When Co2V2O5(SeO3)2 [P21/m] is calculated with r2SCAN+U, the max. atomic-sphere spin moment m$_s$ is 2.62 μB and the ΔE (lowest non-altermagnetic order minus lowest altermagnetic order) is -1.0 meV per magnetic atom.